Calculated properties

compound, symmetry, theory, result
Ca2Rh2Tl3, C2/m, DFT (r2SCAN), average Bader volume of Ca 14.7 Å3; average Bader volume of Rh 25.1 Å3; average Bader volume of Tl 27.2 Å3
tetragonal Y-Cu-Ga compound YCu9Ga2, I4_1/amd, DFT (r2SCAN), unscreened Drude ħω_p 4.38 eV; energy of the lowest plasmon mode 13.25 eV; LSPR quality factor −ε′/ε″ (λ = 633 nm) 1.2; total solar absorptance of an opaque surface 25 %; visible transmittance T_vis at a film thickness of 10 nm 36 %; bandwidth of hyperbolic dispersion 0.00 eV
monoclinic silver cadmium bromide (AgCdBr4), P2/m, r2SCAN+rVV10, average Bader volume of Ag 18.0 Å3; average Bader volume of Cd 17.0 Å3; average Bader volume of Br 33.2 Å3
monoclinic silver fluoride (Ag6F5), C2/m, DFT (r2SCAN), reflection dip wavelength λ_dip 420 nm; reflectivity at the dip wavelength 10 %
tetragonal K2MnCl2F2, I4/mmm, r2SCAN+U, shortest Mn–F distance 2.16 Å; shortest Mn–Cl distance 2.51 Å; shortest K–F distance 2.93 Å
orthorhombic strontium calcium silicide (SrCa3Si4), Pmm2, DFT (r2SCAN), ρ × λ (worst axis) 69.0 ×10⁻¹⁶ Ω m²
K3(B12H12)I, R-3m, DFT (r2SCAN), effective mass of electrons in the (001) plane 0.41 mₑ; effective electron mass in the c direction 0.53 mₑ
orthorhombic strontium magnesium gold germanide (SrMgAu2Ge), Imm2, DFT (r2SCAN), unscreened plasma frequency 5.08 eV; root-mean-square Fermi velocity 6.94 ×10⁵ m/s; λ × ρ0 14.2 ×10⁻¹⁶ Ω m²; lowest plasma frequency ωp 3.60 eV; ħω_p (max) 5.75 eV; ρλ along the most favorable axis 10.6 ×10⁻¹⁶ Ω m²
tetragonal Ba-Mg-Zn compound Ba2MgZn, P4/mmm, DFT (r2SCAN), average Bader volume of Ba 34.4 Å3; average Bader volume of Mg 40.9 Å3; average Bader volume of Zn 41.9 Å3
cubic Fe-Ni-Ru-Al compound FeNiRuAl, F-43m, DFT (r2SCAN), unscreened plasma frequency 4.79 eV; root-mean-square Fermi velocity 4.55 ×10⁵ m/s; λ × ρ0 14.0 ×10⁻¹⁶ Ω m²; spin polarization P of the electric current 85 %
monoclinic GeIrSe4, C2/m, r2SCAN+rVV10, imaginary part of the dielectric constant due to interband transitions at 3 eV 12; imaginary part of the dielectric constant due to interband transitions at 5 eV 9.4
monoclinic sodium thallium uranium sulfide (Na3Tl2US6), C2/m, hybrid DFT (HSE06), highest U on-site moment magnitude within atom-centered spheres 1.13 μB